Calculated properties

Within vdW-DF-C09, cubic AuV3N (Pm-3m, no. 221) is found to have a theoretical band gap of 0.0 eV.
Within WC, hexagonal Co5Zr (P6/mmm, no. 191) is found to have a density of states within about 0.2 eV of the Fermi level of 1.462 states/eV per atom, a spin polarisation near the Fermi level of -68.33 % and a largest spin moment on one atom of 1.408 μB.